Computed values

According to rev-vdW-DF2//r2SCAN+rVV10, the reaction HfCl4 → HfCl3* + Cl* at a full inhibitor layer of iodoethane (bound by EtI → C2H4* + I* + ½ H2; 2.7 per nm²) on bare W(110) (1.48 nm² cell) (remark: not checked against measurements; the inhibitors move aside, over an unknown barrier) has a reaction energy (from the separated reactants to the adsorbed products) of -0.09 eV.

According to ωB97M-V//r2SCAN+rVV10, the etch step (*N)3SiF + H2O(g) → (*N)2SiF(OH) + *NH (H2O breaking the Si-N back bond) on amorphous Si3N4 with 4.3 NH2 and 4.3 NH per nm² (bonded neighbors of one Si in the initial state: F (1.59 Å), N (1.73 Å), N (1.76 Å), N (1.78 Å), lateral cell area 1.16 nm²) (remark: not checked against measurements; its edge-sharing tetrahedra may be unusually reactive; one patch of a glass that a learned potential made; one site of one small amorphous model; the surface is metastable, as it has a lower form) has a reaction energy (from the separated reactants to the product) of -1.61 eV.

At the RPBE//rev-vdW-DF2 level, the reaction HCO* → CO* + H* on Si-terminated hexagonal MoSi2(10-11) (remark: not checked against measurements) shows a reaction energy (each species adsorbed separately) of -0.36 eV.

At the RPBE//rev-vdW-DF2 level, the reaction Ir(acac)(CO)2* → Ir(CO)2* + acac* on Al/Ir-terminated IrAl(110) (acac: acetylacetonate) (remark: this method puts whole depositions too far uphill) shows a reaction energy (each species adsorbed separately) of -0.12 eV.

At the rev-vdW-DF2//r2SCAN+rVV10 level, the reaction O-H* + AlMe2(OiPr) → O-AlMe2* + iPrOH (AlMe2(OiPr) = isopropoxodimethylaluminium) on amorphous HfO2 surface bearing 6.7 OH groups per nm² (1.19 nm² of surface per supercell) (remark: not checked against measurements; one patch of a glass that a learned potential made) shows a reaction energy (from the separated reactants to the adsorbed products) of -2.01 eV, a reaction energy (from the separated reactants to the separated products) of -1.48 eV and a desorption energy of the gaseous product of 0.53 eV.

According to RPBE//rev-vdW-DF2, the reaction SiH3SiH2SiH2* → SiH2SiH2* + SiH3* on Si-terminated NbSi2(10-12) (remark: not checked against measurements; an adsorbate has partly split) has a reaction energy (each species adsorbed separately) of -0.80 eV.

According to PBE0-D3(BJ) on r2SCAN+rVV10 geometries, the reaction B-C + NH3 → B-NH2 + H-C of one molecule with one B-C bond in amorphous SiBCN with 8 at.% H (Si28B24N54C8H10 model) (for cleavage of one typical 1.62 Å bond between the attacked B center with 2 N and 1 C ligands and a leaving C shared by 3 B and 1 Si at 104, 113 and 133 degrees to that bond) (remark: the same calculation in r2SCAN+rVV10 missed its lab check on reaction energies; the glass is a bond-switching model; this glass's gap and easiest reactions may be those of defects) has a reaction energy (from the free gas and the empty glass, negative if favourable) of -0.58 eV.

At the r2SCAN+rVV10//rev-vdW-DF2 level, CH3CH(a) → CH2CH(a) + H(a) on the Mo(321) facet (remark: not checked against measurements) shows a reaction energy (each species adsorbed separately) of -0.93 eV.